B8 aluminium arsenide by optB88-vdW -> density of states within about 0.2 eV of the Fermi energy 0.205 states/eV per atom, mean Fermi velocity ⟨v_F⟩ 6.607 10⁵ m/s